DFT-LDA run on SnWO5 [I4mm] (remark: doubtful: it includes the strain energy of another functional's geometry) finished: formation energy from the elements = -1.98 eV per atom
DFT (PBE) run on BFN [P4/mmm, tetragonal] finished: formation energy from the elements = -2.48 eV per atom
r2SCAN meta-GGA run on stannous oxide [Pmn2₁, orthorhombic] (remark: doubtful: it includes the strain energy of another functional's geometry) finished: formation energy from the elements = -1.33 eV per atom; vs measured: SnO (P4/nmm): formation enthalpy = -286.2 kJ/mol, or -1.483 eV/atom (298 K)
r2SCAN meta-GGA run on Mg₄ZnO₅ [I4/mmm, tetragonal] (remark: doubtful: it includes the strain energy of another functional's geometry) finished: formation energy from the elements = -2.74 eV per atom
PBE+D3(BJ) run on SnO2 [R32] finished: formation energy from the elements = -1.13 eV per atom; vs measured: SnO2 (P42/mnm): formation enthalpy = -577.6 kJ/mol (298 K)
WC run on Zn₄SeTe₃ [P3m1, trigonal] (remark: doubtful: it includes the strain energy of another functional's geometry) finished: formation energy from the elements = -0.43 eV per atom
r2SCAN meta-GGA run on HfSi₃C₂Ge₂ [R3m, rhombohedral] (remark: doubtful: it includes the strain energy of another functional's geometry) finished: formation energy from the elements = 0.15 eV per atom
PET-OMAD-S (machine-learned potential) run on ScSbSeTe₂, two-dimensional (2D) nanosheet finished: formation energy from the elements = -0.72 eV per atom